DFT results

Calculations on SrSn2Sb2 (R-3m) with PET-OMat-S (machine-learned potential) yield a lowest optical phonon at the zone centre (negative if imaginary) of 34.82 cm⁻¹.
Calculations on NbSi (Cmcm) with PET-OMAD-S (machine-learned potential) yield a lowest optical phonon at the zone centre (negative if imaginary) of 154.8 cm⁻¹.
With r2SCAN, we obtain for Ba2VO4 (I4/mmm) a lowest optical phonon at the zone centre (negative if imaginary) of -104.5 cm⁻¹.
Calculations on lanthanum tantalate (LaTaO4) (I41/a) (+1.2% biaxial strain in the (001) plane) with HSE06 yield a lowest optical phonon at the zone centre (negative if imaginary) of 74.47 cm⁻¹.
With r2SCAN, we obtain for ordered Na0.5Li0.5AlTe2 (I-4) a lowest optical phonon at the zone centre (negative if imaginary) of 44.96 cm⁻¹, a mean electronic relative permittivity of 5.295, a long-wavelength refractive index (mean over directions) of 2.301 and a birefringence (extraordinary less ordinary index) of 0.034.
Calculations on BaPbLu4O8 (Amm2) (-3% biaxial strain in the (001) plane) with PBEsol yield a lowest optical phonon at the zone centre (negative if imaginary) of 32.26 cm⁻¹, a mean electronic relative permittivity of 5.090 and a long-wavelength refractive index (mean over directions) of 2.256.
With PET-OMat-S (machine-learned potential), we obtain for MgHg2Te3 (Imm2) (at 2 GPa) a lowest optical phonon at the zone centre (negative if imaginary) of 20.41 cm⁻¹.
With PBEsol, we obtain for VCrC (P3m1) (on the lattice of HfCrC) a lowest optical phonon at the zone centre (negative if imaginary) of 228.1 cm⁻¹.
Calculations on zirconium disulfide (ZrS2) (Pca21) with PBEsol yield a lowest optical phonon at the zone centre (negative if imaginary) of 86.09 cm⁻¹.
With PET-OMat-S (machine-learned potential), we obtain for Sn5Ge4Si3 (Cm) a lowest optical phonon at the zone centre (negative if imaginary) of 33.97 cm⁻¹.
With r2SCAN, we obtain for TaPt5 (Cmmm) (at 4 GPa) a lowest optical phonon at the zone centre (negative if imaginary) of 95.76 cm⁻¹.
With PET-OMAD-S (machine-learned potential), we obtain for SrPtAl2Si (I4mm) a lowest optical phonon at the zone centre (negative if imaginary) of 111.1 cm⁻¹.
Calculations on Si7C (Pm) (on the lattice of Ge7C) with HSE06 yield a lowest optical phonon at the zone centre (negative if imaginary) of 124.8 cm⁻¹.
Calculations on WC-type niobium nitride with r2SCAN yield a lowest optical phonon at the zone centre (negative if imaginary) of 520.5 cm⁻¹.
With PET-OMat-S (machine-learned potential), we obtain for CoPdCu2N (P4/mmm) (-4.5% biaxial strain in the (001) plane, other dimensions held) a lowest optical phonon at the zone centre (negative if imaginary) of 146.2 cm⁻¹.
With HSE06, we obtain for CoCuSn2 (I-4m2) (remark: doubtful: the run may have ended in a false, metastable or unconverged electronic or spin state) a lowest optical phonon at the zone centre (negative if imaginary) of 47.47 cm⁻¹.